First-principles data

When Al1 Hg1 O2 (R-3m) (in the unit cell of AgAlO2) is calculated with optB88-vdW, the density of states within about 0.2 eV of the Fermi level is 0.262 states/eV per atom and the mean Fermi velocity is 4.449 10⁵ m/s.
When Be1 Se2 Sn1 (R-3m) is calculated with PET-OMat-S (machine-learned potential), the shear modulus (Hill average) is 14.45 GPa, the Young's modulus (Hill average) is 40.25 GPa, the elastic constant C11 is 72.24 GPa, the elastic constant C12 is 55.20 GPa, the elastic constant C13 is 47.15 GPa and the elastic constant C33 is 128.5 GPa.
In experiments on unstrained SnO (P4/nmm), the smallest direct gap is 2.27 eV. We ran HSE03 on tin(II) oxide (SnO) (Pmn2_1) (-3% biaxial strain parallel to (010), zero out-of-plane strain) and found that its computed smallest direct gap is 2.275 eV.
We ran rigid-ion Morse (force field) on MgZn4O5 (I-4) and found that its shear modulus (Hill average) is 36.27 GPa, its Young's modulus (Hill average) is 100.4 GPa, its elastic constant C11 is 182.8 GPa, its elastic constant C12 is 116.7 GPa, its elastic constant C13 is 135.5 GPa and its elastic constant C33 is 164.0 GPa.